Simulation summary

crystal & symmetry & system & method & longest Pb bond length in the first coordination shell [Å] & average lateral strain [%] \\
\hline
orthorhombic lead tin sulfide (Pb4Sn3S7) & #44 & [100] axis strained uniaxially by -3% & r2SCAN meta-GGA & 3.004 & 0.921 \\